First-principles data

WC-type ZrS (P-6m2) (-1% biaxial strain in the (10-10) plane) was studied in DFT-r2SCAN, where its min. optical phonon freq. at Γ (imag. as negative) equals 315.5 cm⁻¹.
MnFeZn2 (Fm-3m) was studied in PET-OMat-S (machine-learned potential), where its min. optical phonon freq. at Γ (imag. as negative) equals 167.2 cm⁻¹.
Within DFT-r2SCAN, PbSn4S2Se3 (Imm2, #44) (3 GPa) is found to have a min. optical phonon freq. at Γ (imag. as negative) of -80.07 cm⁻¹.
Within DFT-HSE06, GaCu2Mg (P4/mmm, #123) (shear strain of +1.2% between the [100] and [001] directions) is found to have a min. optical phonon freq. at Γ (imag. as negative) of 78.18 cm⁻¹.